gaseous TiCl3(NSi2H6)⁺, doublet, cation of: trichloro(disilylamido)titanium; ωB97X-D3(BJ) (remark: the ion is at best metastable); Hirshfeld spin population on the disilylamido ligand: 0.92